{"formula": "amorphous InGaZnO4 quenched at 270 K/ps", "case": "24 Zn atoms, no defects, quench #7", "xc": "r2SCAN", "remark": "not checked against measurements; a learned potential made the glass", "mean initial-state 1s binding energy of the 15 Zn atoms bound to 4 O minus that of all Zn atoms [eV]": 0.00, "mean initial-state 1s binding energy of the 7 Zn atoms bound to 5 O minus that of all Zn atoms [eV]": 0.03}
{"formula": "a-InGaZnO (In:Ga:Zn = 5:1:6)", "case": "36 Zn atoms, no defects, quench #4", "xc": "r2SCAN", "remark": "not checked against measurements; a learned potential made the glass", "mean initial-state 1s binding energy of the 28 Zn atoms bound to 4 O minus that of all Zn atoms [eV]": 0.00, "mean initial-state 1s binding energy of the 8 Zn atoms bound to 5 O minus that of all Zn atoms [eV]": -0.01}